DFT results

* AuSnIn2 (Pm): SevenNet-0 (machine-learned potential) lowest Γ-point phonon frequency excluding acoustic modes (imaginary reported as negative) 29.92 1/cm